Computed values

At the MACE-MPA-0 (machine-learned potential) level, IrCoSi4 (R-3m, rhombohedral) shows a formation enthalpy of -0.48 eV per atom. At the DFT (PBEsol) level, ScAuCdAl (F-43m, cubic) shows a formation enthalpy of -0.42 eV per atom. At the PBE+SOC level, TaSiC2 (P63mc) shows a formation enthalpy of 0.06 eV per atom. At the r2SCAN meta-GGA level, Mg2ZrSiO6 (R3, rhombohedral) shows a formation enthalpy of -3.17 eV per atom. According to DFT-LDA, Fe2PtNi (P4/mmm) (remark: doubtful: it includes the strain energy of another functional's geometry) has a formation enthalpy of -0.11 eV per atom. At the rev-vdW-DF2 level, PbGeO2 (P4/nmm) shows a formation enthalpy of -1.18 eV per atom. According to DFT (PBEsol), double perovskite Ba2NiWO6 has a formation enthalpy of -2.41 eV per atom. At the DFT-LDA level, Cd6SeTe5 (Cmmm, orthorhombic) (remark: doubtful: it includes the strain energy of another functional's geometry) shows a formation enthalpy of -0.23 eV per atom.